r²SCAN gives orthorhombic Np2CoRbS4 (Cmcm) a quadrupole coupling size (Co) of 15.1 MHz and a highest NQR line (Co) of 3.03 MHz.